r2SCAN gives the C(O)-In(Hf) complex in monoclinic HfO₂ (remark: the host may rearrange around C_O–In_Hf(+2)) a metastable ε(+1/+2) − Ev of 2.26 eV.

r2SCAN gives Mg on Zr's site next to Si on Zr's site in monoclinic ZrO2 [P21/c] a metastable ε(-2/-1) − Ev of 0.62 eV.

r2SCAN gives the La(Hf)-W(Hf) complex in HfZrO₄ [Pc] (an ordered alloy) (remark: some electrons of La_Hf–W_Hf(-4) may be the host's own) a metastable ε(-4/-3) − Ev of 4.17 eV.